RPBE on r2SCAN geometries gives Zn substituting for Zr in amorphous Zr$_{41}$Si$_{11}$N$_{48}$ (site average) (remark: not checked against measurements; a learned potential made the glass; other atoms move most in some hops; some hops don't start from their lowest state; only 2 sites gave a value; sites were chosen for an easy hop of the host's atom) a barrier to hop into a neighbouring Zr vacancy of 0.39 eV.